DFT results

Task: estimate the r2SCAN + SOC result for KAuI$_{4}$ (P2$_{1}$/c).
Answer: spin splitting ΔE$_{VB}$ 0.00 meV, valence-band spin-splitting coefficient α 0.00 eV Å, magnitude of the conduction-band spin splitting 0.00 meV and k-linear conduction-band spin-splitting coefficient 0.00 eV Å

Task: estimate the r2SCAN + SOC result for ordered KLi$_{2}$Sb$_{0.5}$P$_{0.5}$ (Pmm2).
Answer: spin splitting ΔE$_{VB}$ 0.00 meV, magnitude of the conduction-band spin splitting 0.00 meV and k-linear conduction-band spin-splitting coefficient 0.07 eV Å

Task: estimate the r2SCAN + SOC result for Rb2KYF6 (P21/c).
Answer: spin splitting ΔE$_{VB}$ 0.00 meV, valence-band spin-splitting coefficient α 0.00 eV Å, magnitude of the conduction-band spin splitting 0.00 meV and k-linear conduction-band spin-splitting coefficient 0.00 eV Å

Task: estimate the r2SCAN + SOC result for RbK2PdF5 (rubidium potassium palladium fluoride) (P4/mbm).
Answer: spin splitting ΔE$_{VB}$ 0.00 meV, valence-band spin-splitting coefficient α 0.00 eV Å, magnitude of the conduction-band spin splitting 0.00 meV and k-linear conduction-band spin-splitting coefficient 0.00 eV Å

Q: What does r2SCAN + SOC give for Rb$_{2}$KHg$_{2}$F$_{7}$ (I4/mmm)?
A: The spin splitting ΔE$_{VB}$ is 0.00 meV, the valence-band spin-splitting coefficient α is 0.00 eV Å, the magnitude of the conduction-band spin splitting is 0.00 meV and the k-linear conduction-band spin-splitting coefficient is 0.00 eV Å.

Q: What does r2SCAN + SOC give for C$_{24}$H$_{22}$ClNO$_{3}$ (P1)?
A: The spin splitting ΔE$_{VB}$ is 0.00 meV and the magnitude of the conduction-band spin splitting is 0.00 meV.

Task: estimate the r2SCAN + SOC result for SrB2S4 (I4/m).
Answer: spin splitting ΔE$_{VB}$ 0.00 meV, valence-band spin-splitting coefficient α 0.00 eV Å, magnitude of the conduction-band spin splitting 0.00 meV and k-linear conduction-band spin-splitting coefficient 0.00 eV Å

Task: estimate the r2SCAN + SOC result for TlPbPO4 (P21/m).
Answer: spin splitting ΔE$_{VB}$ 0.00 meV, valence-band spin-splitting coefficient α 0.00 eV Å, magnitude of the conduction-band spin splitting 0.00 meV and k-linear conduction-band spin-splitting coefficient 0.00 eV Å